DFT results

FrNa2AsS4 (space group I-42m) was studied in SCAN, where its hole effective mass mh* harmonically averaged over directions equals 1.384 mₑ.
Within SevenNet-0 (machine-learned potential), Ag4CuGaAs (space group P4/mmm, no. 123) (remark: doubtful: it relaxed to a cell whose proportions differ from the given one's by over 8%) is found to have a ΔEf of 0.0 eV per atom.